Computed values

In the lab, SrO (Fm-3m) shows a density of 4.99 g/cm³ (cubic, single crystal, 300 K) and a cohesive energy of 240 kcal/mol, or 5.2 eV per atom. According to r2SCAN+rVV10, NaCl-type strontium oxide has a density of 5.07 g/cm³ and a cohesive energy of 5.44 eV/atom.